Calculated properties

K2HN3C3O3 (space group Cmcm), neutral C vacancy (V_C) (site 1 of 2), supercell size: 24 atoms, reference: pure elements / PBEsol+D3 (remark: doubtful: it includes the strain energy of another functional's geometry) / E_form 3.7 eV
BiMgRbCl6 (space group P312), neutral H interstitial (H_i), supercell size: 27 atoms, reference: pure elements / PET-OMat-S (machine-learned potential) / E_form 1.7 eV
ZnAuLaAs2 (space group P3m1), substitutional In on the Zn site (In_Zn), substitution level 1/9 / SevenNet-0 (machine-learned potential) / energy of substitution 0.1 eV
Cd2MgSe3 (space group C2/m) / HISS+SOC / calculated band gap 1.2 eV
(010) Sn2CaTe3 surface (space group Immm), 9.4 Å thick / r2SCAN+SOC (remark: doubtful: it includes the strain energy of another functional's geometry) / specific surface energy 0.3 J/m^2
(001) In2AuPd8 surface (space group Immm), 12.0 Å thick / r2SCAN+SOC / electronic DOS in a window of about ±0.2 eV centered on the Fermi energy 0.677 states/eV per atom
Ga4N2PAs (space group Pmm2), substitutional O on the N site (O_N), doped with 12.5% oxygen / r2SCAN+D4+SOC / calculated energy separation between the highest filled and lowest empty states 0.000 eV
Y3Pd4Ga4 (space group C2/m), Cd substituting for Ga, 1 in 12 / HISS / electronic DOS in a window of about ±0.4 eV centered on the Fermi energy 0.412 states/eV per atom
InSbSe (space group Cm) / mTASK / calculated band gap 1.9 eV
Y2ScAs2 (space group P4/mbm), neutral Sc vacancy, 30-atom cell / r2SCAN / average outward displacement of the defect's nearest neighbors 0.110 angstrom / maximum change in position of a host atom 0.161 angstrom
monoclinic gallium sesquisulfide (space group Cc), substitutional Re on the Ga site (Re_Ga) (site 2 of 2), substitution level 1/12 / HSE06 / energy of substitution 3.4 eV
HfSn3S4Se4 (space group Cm), sheet, 2 layers / HSEsol+SOC / calculated smallest direct gap 1.192 eV
MoTaS4 (space group R3m), neutral S vacancy (V_S) (site 4 of 4), supercell size: 24 atoms, reference: pure elements / HSE06+D3(BJ) (remark: doubtful: it includes the strain energy of another functional's geometry) / E_form 4.1 eV
(001) CoVAs surface (space group Pnma), 3.4 Å thick / PBEsol / work function 4.3 eV
VY2PO8 (space group I-4m2), substitutional F on the O site (F_O) (next to 1 P), substitution level 1/24 / DD-r2SCANH (remark: doubtful) / calculated largest spacing between adjacent energy levels near the Fermi level 3.267 eV
Ag3MgCa4 (space group P4/mmm), neutral O interstitial (O_i), supercell size: 32 atoms, reference: pure elements / MACE-MPA-0 (machine-learned potential) / E_form -4.7 eV
γ-CuTi-type AgTi / rev-vdW-DF2 / electronic DOS in a window of about ±0.4 eV centered on the Fermi energy 0.618 states/eV per atom
β-magnesium silicide / HSE06 / strong-absorption onset (α = 10 μm⁻¹) 2.544 eV / reflectivity at 589 nm 41.52 % / real part of the complex refractive index at 589 nm 4.624 / imaginary part of the refractive index at 589 nm 0.011 / imaginary part of the refractive index at 193 nm 2.350; vs observed: refractive index 4 (at 550 nm, approximate value)
InCuAu3 (space group P21/c) / HISS / electronic DOS in a window of about ±0.4 eV centered on the Fermi energy 0.222 states/eV per atom
SnSb2Te4 (space group R-3m), substitutional Pt on the Sb site (Pt_Sb), substitution level 1/8 / LDA / calculated energy separation between the highest filled and lowest empty states 0.000 eV
InSbS2 (space group R-3m) / BEEF-vdW / electronic DOS in a window of about ±0.4 eV centered on the Fermi energy 0.174 states/eV per atom
LaSn (space group Cmcm), (001) surface, 13.2 Å film / r2SCAN+SOC (remark: doubtful: it includes the strain energy of another functional's geometry) / specific surface energy 0.8 J/m^2
c-boron arsenide, substitutional Bi on the As site (Bi_As), substitution level 1/27 / PET-MAD-S 1.6 (machine-learned potential) / energy of substitution 2.5 eV
SnAg4SiS2Te4 (space group Cm) / r2SCAN / enthalpy of formation -0.2 eV per atom